{"compound": "YHfCo2", "space_group": "P4/mmm", "method": "r²SCAN", "avg. Bader charge (Y) [e]": 1.44, "avg. Bader charge (Hf) [e]": 1.36, "avg. Bader charge (Co) [e]": -1.40}
{"compound": "Sc₂GaAs", "space_group": "Cmcm, no. 63", "method": "r²SCAN", "avg. Bader charge (Sc) [e]": 1.59, "avg. Bader charge (Ga) [e]": -1.39, "avg. Bader charge (As) [e]": -1.79}
{"compound": "RbFeF4", "space_group": "Pbcm", "method": "r2SCAN+U", "avg. Bader charge (Rb) [e]": 0.92, "avg. Bader charge (Fe) [e]": 2.15, "avg. Bader charge (F) [e]": -0.77}
{"compound": "CoRh₂Al₄", "space_group": "P4/mmm, no. 123", "method": "r²SCAN", "avg. Bader charge (Co) [e]": -1.06, "avg. Bader charge (Rh) [e]": -3.27, "avg. Bader charge (Al) [e]": 1.90}
{"compound": "SrZn₂GaSn", "space_group": "I4mm, no. 107", "method": "r²SCAN", "avg. Bader charge (Sr) [e]": 1.37, "avg. Bader charge (Zn) [e]": -0.07, "avg. Bader charge (Ga) [e]": -0.48, "avg. Bader charge (Sn) [e]": -0.74}
{"compound": "Bi₂CuMnSe₅", "space_group": "Cmc2₁, no. 36", "method": "r2SCAN+rVV10", "avg. Bader charge (Bi) [e]": 1.10, "avg. Bader charge (Cu) [e]": 0.42, "avg. Bader charge (Mn) [e]": 1.17, "avg. Bader charge (Se) [e]": -0.76}
{"compound": "Hf₂GaAl", "space_group": "Amm2, no. 38", "method": "r²SCAN", "avg. Bader charge (Hf) [e]": 1.03, "avg. Bader charge (Ga) [e]": -1.75, "avg. Bader charge (Al) [e]": -0.30}
{"compound": "AgPS", "space_group": "Pnma, no. 62", "method": "r²SCAN", "avg. Bader charge (Ag) [e]": 0.38, "avg. Bader charge (P) [e]": 0.37, "avg. Bader charge (S) [e]": -0.75}
{"compound": "Cr₂ZrO₈", "space_group": "Pmn2₁, no. 31", "method": "r²SCAN", "avg. Bader charge (Cr) [e]": 2.24, "avg. Bader charge (Zr) [e]": 2.76, "avg. Bader charge (O) [e]": -0.90}
{"compound": "HfSnS3", "space_group": "Pnma", "method": "r2SCAN+rVV10", "avg. Bader charge (Hf) [e]": 2.24, "avg. Bader charge (Sn) [e]": 1.09, "avg. Bader charge (S) [e]": -1.11}
{"compound": "SnNb₄Se₈", "space_group": "C2/m, no. 12", "method": "r2SCAN+rVV10", "avg. Bader charge (Sn) [e]": 0.94, "avg. Bader charge (Nb) [e]": 1.43, "avg. Bader charge (Se) [e]": -0.83}
{"compound": "CaAu₂Ga", "space_group": "Pnma, no. 62", "method": "r²SCAN", "avg. Bader charge (Ca) [e]": 1.44, "avg. Bader charge (Au) [e]": -0.91, "avg. Bader charge (Ga) [e]": 0.37}
{"compound": "Sc4ZnIn3", "space_group": "P4/mmm", "method": "r²SCAN", "avg. Bader charge (Sc) [e]": 1.31, "avg. Bader charge (Zn) [e]": -1.40, "avg. Bader charge (In) [e]": -1.29}
{"compound": "AgTaP₂O₆(P₂O₇)", "space_group": "P2₁2₁2₁, no. 19", "method": "r²SCAN", "avg. Bader charge (Ag) [e]": 0.81, "avg. Bader charge (Ta) [e]": 3.18, "avg. Bader charge (P) [e]": 3.88, "avg. Bader charge (O) [e]": -1.50}
{"compound": "Fe4Co8GaSi3", "space_group": "R-3m", "method": "r²SCAN", "avg. Bader charge (Fe) [e]": 0.45, "avg. Bader charge (Co) [e]": -0.28, "avg. Bader charge (Ga) [e]": 0.20, "avg. Bader charge (Si) [e]": 0.09}
{"compound": "Ba₃Sr₃Sb₄As₂", "space_group": "P-62m, no. 189", "method": "r2SCAN+rVV10", "avg. Bader charge (Ba) [e]": 1.27, "avg. Bader charge (Sr) [e]": 1.42, "avg. Bader charge (Sb) [e]": -1.34, "avg. Bader charge (As) [e]": -1.37}
{"compound": "Rb2Cu2TiS4", "space_group": "P42/mcm", "method": "r²SCAN", "avg. Bader charge (Rb) [e]": 0.82, "avg. Bader charge (Cu) [e]": 0.47, "avg. Bader charge (Ti) [e]": 1.70, "avg. Bader charge (S) [e]": -1.07}
{"compound": "Th₂Ta₆O₁₉", "space_group": "P6₃/mcm, no. 193", "method": "r²SCAN", "avg. Bader charge (Th) [e]": 2.81, "avg. Bader charge (Ta) [e]": 3.07, "avg. Bader charge (O) [e]": -1.27}
{"compound": "CsAgFeF₆", "space_group": "Pnma, no. 62", "method": "r2SCAN+U", "avg. Bader charge (Cs) [e]": 0.95, "avg. Bader charge (Ag) [e]": 1.30, "avg. Bader charge (Fe) [e]": 2.14, "avg. Bader charge (F) [e]": -0.73}
{"compound": "Cs2BaP4O12", "space_group": "I-4", "method": "r²SCAN", "avg. Bader charge (Cs) [e]": 0.91, "avg. Bader charge (Ba) [e]": 1.73, "avg. Bader charge (P) [e]": 3.85, "avg. Bader charge (O) [e]": -1.58}
{"compound": "CaRu₂B₂", "space_group": "C2/c, no. 15", "method": "r²SCAN", "avg. Bader charge (Ca) [e]": 1.41, "avg. Bader charge (Ru) [e]": -0.45, "avg. Bader charge (B) [e]": -0.25}
{"compound": "RbNpO4", "space_group": "P21/c", "method": "r²SCAN", "avg. Bader charge (Rb) [e]": 0.90, "avg. Bader charge (Np) [e]": 2.95, "avg. Bader charge (O) [e]": -0.96}
{"compound": "BaPdZnSn₂", "space_group": "P4/nmm, no. 129", "method": "r²SCAN", "avg. Bader charge (Ba) [e]": 1.26, "avg. Bader charge (Pd) [e]": -0.91, "avg. Bader charge (Zn) [e]": -0.09, "avg. Bader charge (Sn) [e]": -0.13}
{"compound": "Cs₈H₃Br₄Cl", "space_group": "R-3m, no. 166", "method": "r2SCAN+rVV10", "avg. Bader charge (Cs) [e]": 0.81, "avg. Bader charge (H) [e]": -0.77, "avg. Bader charge (Br) [e]": -0.83, "avg. Bader charge (Cl) [e]": -0.85}